Computed values

PtNiGe2 [P2_1/m, No. 11], (010) face, 3.6 Å thick layer by r²SCAN (remark: doubtful) → DOS within ~0.2 eV of E_F 0.549 states/eV per atom
SrAu2Ga2Sn [P-3m1], (11-20) surface, 4.5 Å film by r2SCAN+SOC → DOS within ~0.2 eV of E_F 0.508 states/eV per atom
ScMnSi, (100) film, about 8 Å thick (on the ordered crystal's own axes), with V for the outermost Mn by r²SCAN → DOS within ~0.2 eV of E_F 0.659 states/eV per atom, near-E_F spin polarization 5.77 %, maximum atom-resolved spin moment 2.898 Bohr magnetons
Hf3ZrCN2 [R3m, No. 160], (11-20) face, 6.4 Å thick layer by LDA → DOS within ~0.2 eV of E_F 0.617 states/eV per atom
Mg3Ga [Pm-3m, No. 221], (111) face, 5.0 Å thick layer by r2SCAN-L (remark: doubtful) → DOS within ~0.2 eV of E_F 0.405 states/eV per atom
ScVFe2 [P4/mmm, No. 123], (110) face, 10.3 Å thick layer by r²SCAN (remark: doubtful: a missing or small moment may come from starting with too little spin, or none) → DOS within ~0.2 eV of E_F 0.714 states/eV per atom
RbNa2NiO2 [I4/mmm, No. 139], (100) face, 4.6 Å thick layer by GGA-PBEsol → DOS within ~0.2 eV of E_F 0.841 states/eV per atom, near-E_F spin polarization -89.51 %, maximum atom-resolved spin moment 0.763 Bohr magnetons
Mg3IrCu [Cmcm], (110) surface, 8.6 Å film by GGA-PBEsol (remark: doubtful) → DOS within ~0.2 eV of E_F 0.378 states/eV per atom
NbMo2Al8 [C2/m, No. 12], (100) face, 4.5 Å thick layer by HSE12s → DOS within ~0.2 eV of E_F 0.341 states/eV per atom
SrMgAu2Ge2 [P-3m1, No. 164], (11-20) face, 8.9 Å thick layer by r2SCAN+SOC (remark: doubtful) → DOS within ~0.2 eV of E_F 0.457 states/eV per atom
Pt2Al [Pnma], (100) surface, 5.4 Å film by HSE → DOS within ~0.2 eV of E_F 0.342 states/eV per atom
CoFe2Se4 [C2/m, No. 12] by GGA-PBEsol → DOS within ~0.2 eV of E_F 0.841 states/eV per atom, near-E_F spin polarization -19.93 %, maximum atom-resolved spin moment 1.111 Bohr magnetons
CaZn3Al [I4mm, No. 107], (100) face, 8.3 Å thick layer by HSE → DOS within ~0.2 eV of E_F 0.396 states/eV per atom
HfTi2C2N [I4mm] by HSE03+SOC → DOS within ~0.2 eV of E_F 0.206 states/eV per atom
CrRu2Zn [P4/mmm], (110) surface, 4.1 Å film by HSE → DOS within ~0.2 eV of E_F 0.417 states/eV per atom
SmSF [P4/nmm], (100) surface, 9.6 Å film by GGA-PBEsol → DOS within ~0.2 eV of E_F 2.583 states/eV per atom, near-E_F spin polarization 99.76 %, maximum atom-resolved spin moment 5.148 Bohr magnetons